DFT results

Li₂Ca₂Br₃Cl₃ (space group #1) by HSE06 -> calculated bandgap 6.01 eV